Simulation summary

When Mg2Zn3CdSe6 [P1] is calculated with HSE06 (remark: doubtful: it includes the strain energy of another functional's geometry), the mixing energy relative to MgZn2Se3 and MgCd2Se3 in the Cmc21 structure is 3.886 meV per atom.